We ran r2SCAN+D3(BJ) on HfSe<sub>3</sub> (hafnium triselenide) (No. 11) ((001) plane strained biaxially by -1%) and found that its energy relative to the unstrained structure is 2.041 meV per atom and its direction-averaged in-plane stress σ<sub>ip</sub> (positive for tension) is -1.406 GPa.

We ran PET-OMAD-S+D3(BJ) (machine-learned potential) on ordered LiNbSe<sub>1.5</sub>S<sub>0.5</sub> (No. 156) (uniaxially strained by -1.5% along [11-20]) and found that its energy relative to the unstrained structure is 1.629 meV per atom and its axial stress under uniaxial loading (tensile positive) is -2.159 GPa.

We ran r2SCAN+D3(BJ)+SOC on BaO7Te2Zn (Ama2) (-2% (001) biaxial strain) and found that its energy relative to the unstrained structure is 7.606 meV per atom and its direction-averaged in-plane stress σ<sub>ip</sub> (positive for tension) is -4.462 GPa.

We ran rev-vdW-DF2 on WSTe (No. 160) ((0001) plane strained biaxially by -1%) and found that its energy relative to the unstrained structure is 2.965 meV per atom and its direction-averaged in-plane stress σ<sub>ip</sub> (positive for tension) is -2.171 GPa.

We ran DFT (PBEsol) on orthorhombic tridymite (silica) (No. 20) ((001) plane strained biaxially by +1%) and found that its energy relative to the unstrained structure is 0.556 meV per atom and its direction-averaged in-plane stress σ<sub>ip</sub> (positive for tension) is 0.582 GPa.

We ran DFT (r2SCAN) on CdSnPAs (No. 24) ((100) plane strained biaxially by +1%) and found that its energy relative to the unstrained structure is 1.307 meV per atom and its direction-averaged in-plane stress σ<sub>ip</sub> (positive for tension) is 0.767 GPa.

We ran DFT (PBEsol) on orthorhombic lanthanum tantalate ((010) plane strained biaxially by -3.6%) and found that its energy relative to the unstrained structure is 45.21 meV per atom and its direction-averaged in-plane stress σ<sub>ip</sub> (positive for tension) is -15.25 GPa.

When wurtzite zinc telluride (No. 186) (uniaxially strained by +3% along [0001]) is calculated with DFT (r2SCAN), the energy relative to the unstrained structure is 6.567 meV per atom and the axial stress under uniaxial loading (tensile positive) is 2.620 GPa.

When β-LiAl (Fd-3m) (+0.75% biaxial strain in the (110) plane) is calculated with PET-MAD-S 1.6 (machine-learned potential), the energy relative to the unstrained structure is 0.587 meV per atom and the direction-averaged in-plane stress σ<sub>ip</sub> (positive for tension) is 0.828 GPa.

We ran DFT-LDA on CsNaPdH2 (I4mm) (+0.75% biaxial strain in the (001) plane) and found that its energy relative to the unstrained structure is 0.312 meV per atom and its direction-averaged in-plane stress σ<sub>ip</sub> (positive for tension) is 0.328 GPa.

We ran rVV10 on InGaS<sub>3</sub> (No. 36) (uniaxially strained by -1% along [100]) and found that its energy relative to the unstrained structure is 0.636 meV per atom and its axial stress under uniaxial loading (tensile positive) is -0.888 GPa.

When MgSe (magnesium selenide) (No. 160) (uniaxially strained by +0.8% along [1-100]) is calculated with DFT (PBEsol), the energy relative to the unstrained structure is 0.209 meV per atom and the axial stress under uniaxial loading (tensile positive) is 0.336 GPa.

We ran GFN1-xTB (tight binding) on InGa<sub>2</sub>Al<sub>3</sub>As<sub>6</sub> (No. 156) ((0001) plane strained biaxially by +4.5%) and found that its energy relative to the unstrained structure is 31.59 meV per atom and its direction-averaged in-plane stress σ<sub>ip</sub> (positive for tension) is 4.599 GPa.

When CaZn<sub>7</sub>O<sub>8</sub> (No. 156) ((10-10) plane strained biaxially by +1.5%) is calculated with SevenNet-l3i5 (machine-learned potential), the energy relative to the unstrained structure is 2.630 meV per atom and the direction-averaged in-plane stress σ<sub>ip</sub> (positive for tension) is 2.173 GPa.

When In<sub>2</sub>AlBAs<sub>4</sub> (No. 38) ((001) plane strained biaxially by +2.25%) is calculated with DFT (PBEsol), the energy relative to the unstrained structure is 6.745 meV per atom and the direction-averaged in-plane stress σ<sub>ip</sub> (positive for tension) is 2.055 GPa.

When cinnabar (mercury sulfide) (No. 154) (+1.6% equibiaxial strain in (11-20), other strain components zero) is calculated with PET-MAD-S 1.6+D3(BJ) (machine-learned potential), the energy relative to the unstrained structure is 2.435 meV per atom and the direction-averaged in-plane stress σ<sub>ip</sub> (positive for tension) is 0.946 GPa.

We ran PET-OMat-S (machine-learned potential) on LaAuGa<sub>6</sub> (No. 123) ((100) plane strained biaxially by +1%) and found that its energy relative to the unstrained structure is 0.962 meV per atom and its direction-averaged in-plane stress σ<sub>ip</sub> (positive for tension) is 0.745 GPa.

We ran DFT (PBEsol) on ordered SnSe<sub>0.75</sub>Te<sub>0.25</sub> (No. 166) ((0001) plane strained biaxially by -0.75%) and found that its energy relative to the unstrained structure is 0.734 meV per atom and its direction-averaged in-plane stress σ<sub>ip</sub> (positive for tension) is -0.574 GPa.

We ran PET-OMAD-S (machine-learned potential) on YInGe2O7 (C2) (+2% biaxial strain in the (001) plane, other dimensions held) and found that its energy relative to the unstrained structure is 9.446 meV per atom and its direction-averaged in-plane stress σ<sub>ip</sub> (positive for tension) is 5.456 GPa.

When fergusonite LaNbO4 (C2/c) (+0.8% uniaxial strain along [001]) is calculated with SevenNet-0 (machine-learned potential) (remark: doubtful), the energy relative to the unstrained structure is 0.175 meV per atom and the axial stress under uniaxial loading (tensile positive) is 0.502 GPa.

We ran GFN1-xTB (tight binding) on beta-gallium oxide ((010) plane strained biaxially by +3%) and found that its energy relative to the unstrained structure is 14.34 meV per atom and its direction-averaged in-plane stress σ<sub>ip</sub> (positive for tension) is 6.457 GPa.

We ran PET-OMat-S (machine-learned potential) on LiNbO2 (P63/mmc) (+2.4% biaxial strain in the (11-20) plane, other dimensions held) and found that its energy relative to the unstrained structure is 10.90 meV per atom and its direction-averaged in-plane stress σ<sub>ip</sub> (positive for tension) is 7.169 GPa.

We ran rev-vdW-DF2 on tungstenite (tungsten disulfide) (No. 194) (uniaxially strained by +2.25% along [11-20]) and found that its energy relative to the unstrained structure is 5.975 meV per atom and its axial stress under uniaxial loading (tensile positive) is 4.731 GPa.

We ran MACE-MPA-0 (machine-learned potential) on Ba<sub>2</sub>Bi<sub>3</sub> (No. 71) ((001) plane strained biaxially by -1%) and found that its energy relative to the unstrained structure is 2.048 meV per atom and its direction-averaged in-plane stress σ<sub>ip</sub> (positive for tension) is -0.833 GPa.